Calculated properties

orthorhombic MgSiN2 [Pna2_1], substitutional Na impurity at the Mg site, 1/8 substitution
functional: hybrid DFT (HSE06)
substitution energy E_sub: 3.87 eV

RuMo2Ti2 [I4/mmm], substitutional Zr impurity at the Ti site, 1/10 substitution
functional: hybrid DFT (HSE06)
substitution energy E_sub: 0.51 eV

half-Heusler PtTiGe, substitutional Mg impurity at the Ge site, 1/8 substitution
functional: PET-OMat-S (machine-learned potential)
substitution energy E_sub: 1.43 eV

HfAl6MgN8 [C2/m], substitutional Ga impurity at the Al site (site 1 of 3), 1/12 substitution
functional: BEEF-vdW
substitution energy E_sub: 2.67 eV